DFT results

tetragonal Al5Cu3Co(100) slab in I-4m2, 4.0 Å thin film; PBEsol; density of states within about 0.2 eV of the Fermi level 0.573 states/eV per atom; largest spin moment on one atom 0.000 μB
CsCl-type RhIn in Pm-3m; HSE06; density of states within about 0.4 eV of the Fermi level 0.401 states/eV per atom
monoclinic ordered GaAs0.25Sb0.75 in Cm, neutral antimony self-interstitial, relative to the pure elements, supercell of 32 atoms; r²SCAN (remark: doubtful); formation energy 3.6 eV
tetragonal YLa6Se8 in I4/mmm, neutral yttrium-on-lanthanum antisite, relative to the pure elements, supercell of 30 atoms; r²SCAN; formation energy 0.5 eV
orthorhombic strontium selenate (SrSeO4) in Cmcm, (100) face, 11.2 Å thin film; HSEsol; calculated band gap 6.0 eV
BiSBr in P21/m, neutral Bi vacancy, 24-atom cell, from the pure elements; HSE06+D3(BJ) (remark: doubtful: it includes the strain energy of another functional's geometry); formation energy 3.4 eV
hexagonal Ga3HgAgBa in P6_3/mmc; PET-MAD-S 1.6 (machine-learned potential); transverse speed of sound in a polycrystal 1.542 km/s; elastic Debye temperature 181.4 K
orthorhombic rubidium triiodide (RbI3) in Pnma; r²SCAN; formation energy -1.1 eV per atom; vs lab value: formation enthalpy -345 kJ/mol (orthorhombic)